Simulation summary

Within r2SCAN+rVV10, the (012) surface of FeTeSe (Pmn21) (no spin) (remark: may be polar) is found to have a surface energy of 1.07 J/m2.
Within r2SCAN meta-GGA, a (100)-oriented surface of BaSr3Sc2Ta2O12 (#201) is found to have a surface energy of 1.28 J/m2.